Simulation summary

Crystal & Symmetry & Method & Remark & E$_{form}$ [eV/atom] & expt. \\
\hline
Ga7NP3As3 & R3m & LDA & doubtful: it includes the strain energy of another functional's geometry & -0.29 & - \\
SrNiZn2 & R3m & r2SCAN & - & -0.23 & - \\
chalcopyrite BeN$_2$Si & - & PET-OMAD-S (machine-learned potential) & - & -1.37 & - \\
tetragonal MgO$_4$Se & I-4 & PBEsol & - & -1.43 & MgO4Se (phase not stated): formation enthalpy -968.51 kJ/mol (298 K) \\
rhombohedral BeS$_4$SeZn$_4$ & R3m & r2SCAN+D4 & doubtful: it includes the strain energy of another functional's geometry & -1.00 & - \\
orthorhombic Al$_3$Au$_5$PdZr$_3$ & Imm2 & PET-OMAD-S (machine-learned potential) & - & -0.63 & - \\
triclinic GaInSe$_3$TeZn & P1 & r2SCAN+D3(BJ) & doubtful: it includes the strain energy of another functional's geometry & -0.67 & - \\
orthorhombic Ge$_4$LuTa & Amm2 & PBEsol & doubtful: it relaxed to a cell whose proportions differ from the given one's by over 8% & -0.41 & - \\
CaMg5Se6 & Cm & r2SCAN & - & -1.54 & - \\
rhombohedral Al$_4$As$_2$NP & R3m & r2SCAN+SOC & - & -0.59 & - \\
orthorhombic Cu$_9$RhSn$_2$ & Immm & HSE06 & - & -0.01 & - \\
monoclinic Hf$_2$SSe$_5$Zr & Cm & PET-OMAD-S (machine-learned potential) & doubtful: it includes the strain energy of another functional's geometry & -1.37 & - \\